Simulation summary

4H-SiC, doped with 10^18.5 cm⁻³ Al, grown at 1900 °C with anion share 1 was studied in VASP (PBEsol with hybrid band edges) (remark: in holes, at the solubility limit), where its log10 of the doping limit per cm³ equals 17.52.